Relaxed structures from a DFT study of these cases:
- an O vacancy with added H near the interface of amorphous Al2O3 on ZnO(11-20)
- an O vacancy near the interface of amorphous Al2O3 on ZnO(11-20)

They can include metastable forms and reference structures, such as a clean host or a free molecule. Learned potentials proposed many of the starting structures, and made any amorphous part.

A periodic cell (Al50HO138Zn64, charge +1), relaxed in r2SCAN:
253
Lattice="11.2082 0 0 0 10.4233 0 0 0 24.4161" pbc="T T T"
Zn 7.537 2.709 0.256
O 3.939 7.17 0.513
O 9.677 1.747 0.582
Zn 3.826 5.171 0.618
O 7.562 10.068 0.598
Zn 9.557 10.212 0.595
O 1.864 4.625 0.741
O 7.551 4.629 0.674
O 3.784 2.092 0.845
Zn 1.864 2.628 0.786
O 9.468 7.288 0.841
Zn 1.987 7.92 0.771
Zn 7.635 7.955 0.835
O 1.993 9.824 0.79
Zn 3.737 0.084 0.942
Zn 9.307 5.261 0.947
O 6.728 2.099 2.176
Zn 6.642 5.215 2.24
Zn 6.729 0.143 2.31
Zn 10.346 2.529 2.255
O 4.732 4.66 2.28
Zn 4.824 7.815 2.259
O 4.877 9.806 2.335
O 10.382 9.779 2.344
Zn 1.032 10.406 2.345
O 1.038 1.972 2.378
Zn 4.885 2.694 2.396
O 10.409 4.527 2.369
O 1.123 7.187 2.426
O 6.68 7.212 2.357
Zn 10.478 7.824 2.438
Zn 1.037 5.235 2.462
Zn 7.615 2.632 3.846
O 3.906 1.971 3.939
O 9.473 1.968 3.924
O 7.584 4.604 3.907
O 3.909 7.212 3.906
O 7.61 9.797 3.9
Zn 2.027 2.575 3.973
O 2.025 4.555 3.996
Zn 3.874 5.236 3.951
Zn 9.459 5.175 3.996
O 9.486 7.155 4.001
Zn 2.043 7.841 4.024
Zn 7.62 7.812 3.97
O 2.027 9.811 3.975
Zn 3.903 10.41 3.958
Zn 9.478 10.413 3.964
O 6.711 1.961 5.496
Zn 10.43 2.567 5.536
Zn 6.691 5.195 5.541
Zn 6.707 10.403 5.542
O 1.092 1.951 5.591
Zn 4.845 2.59 5.554
O 10.431 4.545 5.589
O 4.819 4.571 5.553
Zn 1.087 5.179 5.613
O 1.099 7.158 5.619
O 6.7 7.171 5.593
Zn 4.836 7.797 5.552
Zn 10.433 7.781 5.607
O 4.84 9.772 5.561
O 10.423 9.762 5.577
Zn 1.081 10.396 5.59
Zn 7.656 2.554 7.113
O 7.641 4.533 7.144
O 3.914 1.94 7.164
O 9.52 1.918 7.172
Zn 2.044 2.56 7.198
O 2.037 4.537 7.218
Zn 3.899 5.174 7.181
Zn 9.512 5.153 7.221
O 9.51 7.131 7.227
O 3.909 7.151 7.179
Zn 2.038 7.773 7.234
Zn 7.644 7.769 7.207
O 7.638 9.745 7.157
O 2.029 9.75 7.196
Zn 3.897 10.383 7.168
Zn 9.506 10.36 7.216
O 6.742 1.903 8.75
Zn 6.711 5.156 8.746
O 1.142 1.924 8.843
Zn 10.473 2.511 8.775
Zn 4.883 2.556 8.754
O 4.841 4.537 8.806
O 10.455 4.489 8.834
Zn 1.111 5.129 8.844
Zn 10.465 7.738 8.836
Zn 4.839 7.768 8.797
O 4.839 9.741 8.777
O 10.437 9.717 8.843
Zn 6.714 10.344 8.784
Zn 1.088 10.365 8.806
O 1.124 7.109 8.864
O 6.711 7.133 8.85
Zn 7.728 2.504 10.312
O 7.661 4.484 10.329
O 9.582 1.828 10.416
O 3.984 1.929 10.379
Zn 2.115 2.527 10.442
Zn 3.912 5.152 10.414
O 3.927 7.129 10.434
O 9.545 7.058 10.438
Zn 7.692 7.721 10.435
O 2.006 9.712 10.406
O 7.663 9.691 10.386
Zn 3.863 10.365 10.362
O 2.045 4.52 10.476
Zn 9.537 5.079 10.466
Zn 2.035 7.743 10.473
Zn 9.553 10.243 10.526
Zn 10.638 2.389 11.949
O 4.876 9.747 11.94
O 6.809 1.891 12.007
Zn 4.888 2.503 12.029
Zn 6.793 5.095 11.977
Zn 6.754 10.263 12.045
O 1.29 1.798 12.117
O 10.516 4.377 12.1
O 4.892 4.53 12.091
Zn 1.163 5.128 12.15
Zn 4.864 7.757 12.056
Zn 1.117 10.225 12.117
O 6.75 7.077 12.221
O 1.14 7.152 12.232
O 10.432 9.591 12.217
Zn 10.22 7.482 12.269
O 8.045 4.231 13.18
O 2.587 9.435 13.223
O 3.72 1.645 13.343
O 7.961 9.35 13.306
O 9.314 1.582 13.388
Al 7.762 2.51 13.392
O 2.431 4.222 13.416
O 3.714 6.807 13.389
Al 7.868 7.59 13.546
Al 2.229 7.764 13.542
Al 4.088 10.346 13.528
Al 3.998 5.058 13.588
Al 2.162 2.419 13.691
Al 9.729 4.755 13.71
Al 9.527 10.085 13.806
O 0.567 2.867 14.367
O 0.126 5.531 14.396
O 5.469 10.022 14.484
O 11.095 0.232 14.574
O 6.764 2.017 14.745
Al 10.394 1.928 14.869
O 4.945 4.309 14.88
O 9.521 3.656 15.136
O 1.289 8.106 15.071
O 9.847 8.358 15.09
O 7.51 7.145 15.24
Al 6.815 0.263 15.314
Al 1.321 4.337 15.284
Al 11.104 7.027 15.25
O 8.611 0.126 15.497
Al 1.075 9.886 15.641
O 2.509 0.382 15.655
O 2.737 5.566 15.722
O 2.542 3 15.763
H 10.209 8.958 15.785
Al 6.129 3.188 15.905
Al 3.782 4.179 16.277
O 4.947 7.693 16.282
O 6.896 4.772 16.389
Al 6.226 6.432 16.422
Al 8.712 7.473 16.58
O 10.264 1.813 16.657
O 10.25 6.552 16.715
Al 3.189 1.524 16.833
Al 10.093 3.558 16.812
O 4.663 2.71 16.922
O 0.442 4.38 16.892
Al 3.444 6.774 16.969
O 6.383 10.372 17.002
Al 9.469 0.228 17.104
O 11.145 9.718 17.113
O 7.24 2.526 17.29
O 4.61 5.423 17.462
Al 5.043 9.128 17.568
O 1.741 6.854 17.728
O 8.873 8.872 17.7
O 3.971 0.092 17.832
O 7.35 6.926 17.768
Al 7.486 4.159 17.908
Al 0.235 5.907 18.035
O 9.213 4.324 18.155
Al 6.977 1.098 18.257
O 2.161 1.614 18.394
O 3.908 7.92 18.406
O 8.67 0.733 18.649
O 2.816 4.175 18.829
Al 11.085 9.023 18.808
Al 7.648 8.292 18.889
Al 4.544 4.504 19.025
Al 1.357 3.052 19.107
O 10.705 7.296 19.137
O 6.163 9.222 19.145
Al 2.841 0.157 19.169
O 6.304 4.128 19.218
Al 2.385 7.695 19.154
O 1.628 9.273 19.255
O 10.898 2.378 19.416
O 0.415 4.739 19.423
Al 9.994 3.935 19.785
O 6.272 1.477 19.941
Al 9.694 1.252 20.111
O 10.4 9.94 20.17
O 8.645 2.776 20.31
O 2.199 6.662 20.48
O 8.154 7.766 20.479
Al 5.691 10.284 20.498
Al 6.975 3.111 20.57
Al 2.355 4.825 20.668
Al 9.793 6.975 20.66
O 3.894 10.312 20.654
O 4.224 4.755 20.761
O 1.839 3.046 20.86
O 9.485 5.237 20.906
O 6.878 4.395 21.809
O 11.044 7.666 21.763
O 6.643 9.661 21.847
O 1.378 0.174 22.023
O 10.12 1.148 21.971
Al 10.885 9.903 21.95
Al 5.29 5.097 22.114
O 5.46 6.857 22.139
Al 1.608 7.104 22.145
Al 7.103 7.799 22.122
Al 1.662 1.979 22.198
O 1.829 5.28 22.351
Al 3.126 10.118 22.353
Al 8.661 4.949 22.52
O 2.934 8.28 22.533
O 3.305 1.577 22.728
O 8.498 6.809 22.752
O 8.785 3.292 23.086
Al 10.116 2.257 23.363
Al 4.581 7.931 23.414
O 10.169 9.225 23.449
O 0.669 2.782 23.472
O 4.616 4.179 23.493
O 6.131 1.584 23.613
O 10.295 5.325 23.591
Al 10.23 7.372 23.564
O 4.519 9.815 23.575
Al 6.363 10.171 23.619
Al 4.558 2.402 23.674
Al 0.84 5.076 23.761
O 6.397 8.25 23.813
O 0.876 6.987 23.909

A periodic cell (Al50HO138Zn64, charge +1), relaxed in r2SCAN:
253
Lattice="11.2082 0 0 0 10.4233 0 0 0 24.4161" pbc="T T T"
Zn 7.542 2.713 0.255
O 3.943 7.176 0.506
O 9.677 1.753 0.588
Zn 3.829 5.175 0.62
O 7.566 10.07 0.598
Zn 9.56 10.218 0.6
O 7.555 4.628 0.681
O 3.784 2.089 0.838
Zn 1.866 2.631 0.799
O 1.871 4.629 0.754
O 9.469 7.291 0.838
Zn 1.993 7.92 0.788
Zn 7.636 7.955 0.829
O 1.996 9.82 0.809
Zn 3.739 0.082 0.931
Zn 9.312 5.261 0.94
O 6.725 2.092 2.178
Zn 6.642 5.209 2.242
Zn 6.729 0.137 2.309
Zn 10.346 2.524 2.263
O 4.733 4.653 2.28
Zn 4.825 7.81 2.258
O 4.877 9.8 2.328
O 10.382 9.774 2.35
O 1.038 1.967 2.388
Zn 4.883 2.686 2.393
O 10.409 4.522 2.366
O 1.122 7.181 2.439
O 6.681 7.207 2.352
Zn 10.477 7.819 2.437
Zn 1.033 10.401 2.359
Zn 1.036 5.229 2.47
Zn 7.615 2.618 3.846
O 3.904 1.955 3.935
O 9.474 1.955 3.931
O 7.587 4.59 3.904
Zn 3.874 5.222 3.948
O 3.908 7.199 3.905
O 7.612 9.783 3.896
Zn 2.026 2.558 3.986
O 2.027 4.539 3.998
Zn 9.46 5.161 3.995
O 9.486 7.142 4.001
Zn 2.043 7.827 4.038
Zn 7.62 7.798 3.967
O 2.026 9.797 3.989
Zn 3.902 10.394 3.952
Zn 9.478 10.4 3.972
O 6.71 1.939 5.493
Zn 10.43 2.543 5.545
O 4.822 4.547 5.545
Zn 6.691 5.175 5.532
Zn 6.706 10.381 5.537
O 1.092 1.927 5.604
Zn 4.843 2.566 5.552
O 10.432 4.523 5.587
Zn 1.085 5.157 5.609
O 1.099 7.136 5.635
O 6.698 7.151 5.59
Zn 4.834 7.774 5.553
Zn 10.433 7.761 5.606
O 4.839 9.749 5.555
O 10.422 9.742 5.587
Zn 1.08 10.373 5.604
Zn 7.657 2.524 7.108
O 7.647 4.504 7.126
O 7.641 9.717 7.146
O 3.91 1.909 7.16
O 9.522 1.891 7.183
Zn 2.04 2.523 7.221
O 2.038 4.502 7.207
Zn 3.898 5.14 7.17
Zn 9.514 5.123 7.219
O 3.904 7.117 7.18
O 9.512 7.102 7.227
Zn 7.645 7.744 7.202
O 2.028 9.713 7.21
Zn 9.506 10.333 7.232
Zn 3.894 10.353 7.16
Zn 2.035 7.737 7.256
O 6.739 1.873 8.741
Zn 6.714 5.125 8.72
Zn 4.876 2.516 8.754
Zn 10.473 2.463 8.794
O 10.453 4.448 8.836
O 4.848 4.5 8.79
Zn 1.101 5.088 8.817
O 6.706 7.099 8.842
Zn 4.835 7.731 8.797
Zn 10.467 7.716 8.829
O 4.841 9.701 8.763
Zn 1.088 10.315 8.823
Zn 6.716 10.315 8.773
O 1.141 1.871 8.863
O 1.126 7.066 8.902
O 10.435 9.689 8.863
Zn 7.728 2.465 10.306
O 7.657 4.449 10.303
Zn 3.86 10.309 10.344
O 9.588 1.799 10.441
O 3.973 1.87 10.368
O 2.074 4.415 10.405
Zn 3.916 5.118 10.384
O 9.543 7.024 10.419
O 3.917 7.092 10.443
Zn 7.689 7.698 10.425
O 1.995 9.656 10.435
O 7.691 9.662 10.35
Zn 2.096 2.4 10.503
Zn 9.527 5.049 10.453
Zn 2.032 7.693 10.518
Zn 9.576 10.207 10.577
Zn 6.719 5.094 11.902
O 4.915 9.716 11.9
O 6.763 1.841 11.971
Zn 10.616 2.359 12.006
Zn 4.85 2.492 12.014
Zn 6.798 10.227 12.017
O 10.504 4.391 12.142
O 4.835 4.511 12.082
Zn 1.228 4.865 12.053
Zn 4.887 7.729 12.056
O 1.271 1.76 12.211
O 6.762 7.055 12.197
Zn 10.212 7.455 12.234
Zn 1.104 10.204 12.154
O 10.452 9.5 12.257
O 1.159 7.024 12.382
O 7.903 4.19 13.119
O 7.979 9.295 13.242
O 2.639 9.43 13.197
O 3.747 1.638 13.356
O 9.268 1.636 13.387
Al 7.692 2.471 13.354
O 3.759 6.81 13.417
O 2.402 4.213 13.497
Al 4.146 10.34 13.454
Al 9.493 4.864 13.607
Al 3.983 5.048 13.605
H 0.583 6.125 13.605
Al 7.894 7.551 13.551
Al 2.298 7.788 13.613
Al 2.179 2.253 13.975
Al 9.525 9.899 13.958
O 0.563 2.913 14.439
O 0.219 5.752 14.456
O 5.468 10 14.479
O 11.031 0.283 14.573
O 6.732 2.019 14.747
Al 10.343 1.988 14.811
O 4.945 4.309 14.885
O 9.763 8.29 14.926
O 9.512 3.838 15.069
O 1.343 8.242 15.125
O 7.46 7.168 15.221
Al 6.771 0.282 15.339
Al 1.367 4.387 15.283
Al 11.104 7.272 15.389
O 8.544 0.073 15.51
O 2.343 0.674 15.475
O 2.774 5.624 15.731
Al 1.001 10.001 15.666
O 2.56 3.082 15.814
Al 6.129 3.212 15.906
Al 3.816 4.239 16.31
O 4.934 7.724 16.313
O 6.872 4.809 16.401
Al 6.248 6.488 16.424
Al 8.743 7.628 16.473
O 10.15 1.899 16.583
Al 10.072 3.658 16.735
O 10.239 6.636 16.749
Al 3.168 1.583 16.826
O 0.423 4.472 16.834
O 4.664 2.73 16.939
O 6.327 0.005 17.028
Al 3.449 6.809 17.006
Al 9.492 0.242 17.067
O 11.198 9.849 17.174
O 7.239 2.562 17.279
O 4.607 5.454 17.5
Al 5.027 9.138 17.58
O 3.83 0.034 17.684
O 1.732 6.888 17.728
O 7.371 7.022 17.722
O 8.943 8.922 17.728
Al 7.486 4.19 17.904
Al 0.219 5.945 18.034
O 9.213 4.357 18.133
Al 7.002 1.138 18.254
O 2.175 1.648 18.399
O 3.894 7.943 18.453
O 8.687 0.769 18.626
Al 11.045 9.06 18.808
O 2.823 4.195 18.861
Al 7.677 8.331 18.876
Al 4.552 4.523 19.048
Al 2.817 0.15 19.13
Al 1.358 3.075 19.131
O 6.166 9.244 19.14
O 6.315 4.154 19.225
O 10.723 7.321 19.16
Al 2.354 7.711 19.174
O 1.6 9.288 19.291
O 10.907 2.383 19.416
O 0.403 4.744 19.385
Al 9.994 3.946 19.757
O 6.28 1.5 19.935
Al 9.698 1.268 20.107
O 10.374 9.953 20.194
O 8.65 2.792 20.301
O 2.191 6.657 20.488
O 8.156 7.781 20.471
Al 5.704 10.304 20.493
Al 6.984 3.131 20.57
O 3.899 10.335 20.607
Al 2.385 4.835 20.698
Al 9.795 6.988 20.665
O 4.243 4.756 20.785
O 1.828 3.074 20.881
O 9.493 5.245 20.895
O 6.894 4.406 21.815
O 11.046 7.662 21.779
O 6.647 9.676 21.843
O 1.384 0.187 22.028
O 10.133 1.175 21.978
Al 10.885 9.928 21.958
Al 5.309 5.105 22.133
O 5.468 6.866 22.138
Al 7.11 7.81 22.112
Al 1.665 1.989 22.207
Al 1.611 7.114 22.153
Al 3.136 10.13 22.322
O 1.86 5.294 22.378
Al 8.677 4.957 22.509
O 2.942 8.294 22.517
O 3.32 1.587 22.708
O 8.506 6.817 22.743
O 8.795 3.306 23.093
Al 10.126 2.272 23.372
Al 4.584 7.942 23.406
O 0.681 2.787 23.49
O 4.632 4.183 23.506
O 10.173 9.238 23.453
O 6.138 1.59 23.615
O 10.308 5.334 23.59
Al 10.238 7.382 23.562
O 4.522 9.826 23.56
Al 6.369 10.178 23.616
Al 4.564 2.405 23.672
Al 0.852 5.09 23.774
O 6.402 8.261 23.806
O 0.884 6.998 23.921

A periodic cell (Al50HO138Zn64, charge +1), relaxed in r2SCAN:
253
Lattice="11.2082 0 0 0 10.4233 0 0 0 24.4161" pbc="T T T"
Zn 7.53 2.727 0.261
O 3.944 7.178 0.522
O 9.709 1.76 0.591
Zn 3.83 5.18 0.628
O 7.575 10.076 0.589
Zn 9.57 10.229 0.599
O 7.556 4.657 0.657
Zn 1.892 2.636 0.809
O 1.877 4.622 0.758
O 9.475 7.297 0.841
Zn 1.993 7.924 0.776
Zn 7.646 7.967 0.83
O 2.006 9.83 0.786
O 3.805 2.095 0.86
Zn 3.749 0.087 0.95
Zn 9.315 5.272 0.966
O 6.75 2.113 2.168
Zn 6.656 5.23 2.237
Zn 6.746 0.156 2.303
Zn 10.37 2.54 2.263
O 4.749 4.669 2.284
Zn 4.84 7.824 2.262
O 4.898 9.815 2.335
O 10.4 9.787 2.34
Zn 1.05 10.41 2.347
O 1.058 1.975 2.39
Zn 4.906 2.706 2.406
O 10.426 4.536 2.373
O 1.139 7.197 2.435
O 6.695 7.224 2.352
Zn 10.495 7.833 2.432
Zn 1.054 5.247 2.472
Zn 7.638 2.643 3.843
O 3.93 1.98 3.947
O 9.493 1.978 3.927
O 7.603 4.614 3.899
O 3.931 7.219 3.909
O 7.633 9.808 3.885
Zn 9.499 0.001 3.959
Zn 2.052 2.583 3.982
O 2.048 4.562 4
Zn 3.896 5.243 3.959
Zn 9.478 5.184 4.003
O 9.505 7.163 3.991
Zn 7.643 7.823 3.96
Zn 2.069 7.851 4.026
O 2.052 9.82 3.972
Zn 3.926 10.419 3.961
O 6.734 1.971 5.49
Zn 10.456 2.575 5.536
Zn 6.716 5.202 5.539
Zn 6.729 10.414 5.526
O 1.117 1.957 5.599
Zn 4.868 2.599 5.564
O 4.845 4.578 5.556
O 10.457 4.552 5.586
Zn 1.114 5.185 5.62
O 1.128 7.163 5.616
O 6.725 7.177 5.578
Zn 4.865 7.803 5.553
Zn 10.465 7.789 5.587
O 4.865 9.779 5.559
O 10.453 9.769 5.56
Zn 1.109 10.404 5.589
Zn 7.681 2.563 7.108
O 7.669 4.54 7.139
O 7.668 9.752 7.129
O 3.94 1.944 7.173
O 9.544 1.925 7.168
Zn 2.071 2.564 7.208
O 2.068 4.54 7.219
Zn 3.929 5.179 7.19
Zn 9.54 5.159 7.221
O 9.541 7.136 7.197
O 3.944 7.155 7.179
Zn 2.077 7.778 7.225
Zn 7.677 7.775 7.187
O 2.061 9.756 7.19
Zn 3.926 10.388 7.17
Zn 9.534 10.369 7.197
O 6.765 1.914 8.743
Zn 6.742 5.162 8.748
Zn 6.736 10.356 8.745
Zn 10.499 2.516 8.77
Zn 4.905 2.559 8.767
O 4.871 4.539 8.815
O 10.488 4.491 8.828
Zn 1.144 5.129 8.848
O 6.745 7.136 8.816
Zn 10.517 7.745 8.789
Zn 4.878 7.768 8.8
O 4.864 9.744 8.779
O 10.478 9.724 8.809
Zn 1.128 10.368 8.805
O 1.169 1.926 8.854
O 1.173 7.108 8.851
Zn 7.746 2.517 10.31
O 7.687 4.491 10.336
O 7.697 9.704 10.329
O 9.599 1.832 10.407
O 4.009 1.924 10.394
Zn 3.947 5.149 10.427
O 3.973 7.125 10.441
O 9.595 7.062 10.369
Zn 7.739 7.725 10.401
O 2.036 9.709 10.409
Zn 3.893 10.358 10.369
Zn 2.14 2.519 10.46
O 2.081 4.511 10.478
Zn 9.564 5.089 10.458
Zn 2.082 7.737 10.462
Zn 9.581 10.249 10.477
Zn 10.679 2.357 11.928
O 6.806 1.891 11.994
Zn 6.837 5.148 11.985
O 4.897 9.734 11.957
Zn 6.771 10.261 11.961
O 1.331 1.791 12.147
Zn 4.886 2.505 12.052
O 10.536 4.334 12.081
O 4.923 4.54 12.121
Zn 1.178 5.104 12.142
O 6.85 7.125 12.127
Zn 4.921 7.724 12.066
Zn 1.147 10.222 12.12
O 1.166 7.127 12.188
Zn 10.271 7.496 12.185
O 10.441 9.645 12.186
O 8.049 4.221 13.198
O 2.593 9.413 13.242
O 7.945 9.4 13.268
O 3.75 1.622 13.39
O 9.292 1.601 13.401
Al 7.729 2.505 13.391
O 2.439 4.229 13.445
O 3.702 6.817 13.419
Al 2.18 7.751 13.545
Al 4.104 10.31 13.536
Al 4.01 5.069 13.601
Al 7.97 7.628 13.569
Al 9.758 4.667 13.695
Al 9.483 10.165 13.738
Al 2.188 2.41 13.757
O 0.555 2.864 14.365
O 0.072 5.499 14.405
O 5.454 9.918 14.538
O 11.01 0.195 14.587
O 6.733 1.992 14.748
H 5.985 7.867 14.743
O 6.666 7.157 14.798
Al 10.391 1.925 14.878
O 4.928 4.327 14.924
O 9.213 7.777 15.025
O 1.063 8.105 14.969
Al 10.87 7.028 15.14
O 9.515 3.636 15.167
Al 6.8 0.236 15.335
Al 1.3 4.355 15.297
O 8.589 0.03 15.525
O 2.405 0.358 15.669
O 2.534 2.977 15.734
Al 0.968 9.839 15.665
O 2.705 5.559 15.797
Al 6.109 3.195 15.905
Al 3.746 4.165 16.312
O 6.928 4.806 16.392
Al 6.089 6.397 16.416
O 4.817 7.736 16.356
O 10.268 1.793 16.656
Al 3.144 1.49 16.826
Al 10.113 3.536 16.838
O 10.391 6.596 16.793
Al 8.911 7.54 16.773
O 4.641 2.701 16.931
O 0.462 4.347 16.933
O 6.367 10.356 17.03
Al 9.519 0.193 17.091
Al 3.408 6.774 17.056
O 11.162 9.722 17.169
O 7.218 2.521 17.271
O 4.65 5.446 17.465
O 7.338 7.11 17.563
Al 5.003 9.124 17.628
O 3.921 0.074 17.838
O 1.772 6.89 17.807
Al 7.501 4.128 17.895
O 9.014 8.877 17.919
Al 0.296 5.917 18.075
O 9.218 4.33 18.162
Al 6.987 1.096 18.258
O 2.146 1.622 18.393
O 3.943 7.902 18.544
O 8.683 0.762 18.623
O 2.837 4.185 18.783
Al 11.025 9.008 18.839
Al 7.62 8.328 18.913
Al 4.558 4.504 19.03
Al 1.362 3.066 19.093
Al 2.805 0.168 19.19
O 6.325 4.147 19.212
O 10.717 7.267 19.207
Al 2.393 7.732 19.241
O 6.154 9.251 19.176
O 1.596 9.287 19.319
O 10.9 2.389 19.411
O 0.445 4.737 19.456
Al 10.002 3.939 19.799
O 6.274 1.495 19.943
Al 9.695 1.258 20.107
O 10.372 9.943 20.216
O 8.646 2.777 20.308
O 2.193 6.655 20.526
O 8.101 7.7 20.464
Al 5.68 10.316 20.524
Al 6.982 3.125 20.576
Al 2.345 4.83 20.683
Al 9.774 6.958 20.706
O 3.883 10.34 20.671
O 1.865 3.044 20.844
O 4.221 4.746 20.759
O 9.484 5.217 20.931
O 6.872 4.405 21.812
O 11.035 7.632 21.804
O 6.65 9.667 21.849
O 1.376 0.201 22.045
O 10.139 1.189 21.98
Al 10.886 9.944 21.974
Al 5.28 5.098 22.119
O 5.445 6.859 22.147
Al 7.089 7.791 22.126
Al 1.665 2.006 22.204
Al 1.599 7.09 22.184
O 1.836 5.261 22.376
Al 3.116 10.131 22.373
Al 8.655 4.949 22.547
O 2.92 8.29 22.553
O 8.508 6.82 22.743
O 3.3 1.594 22.75
O 8.761 3.284 23.095
Al 10.12 2.285 23.374
Al 4.575 7.939 23.421
O 0.673 2.838 23.471
O 4.617 4.185 23.502
O 10.184 9.239 23.459
O 6.132 1.588 23.61
O 10.289 5.312 23.605
Al 10.246 7.377 23.573
O 4.524 9.822 23.575
Al 6.369 10.176 23.62
Al 4.564 2.409 23.685
Al 0.834 5.029 23.772
O 6.397 8.253 23.814
O 0.878 6.964 23.938
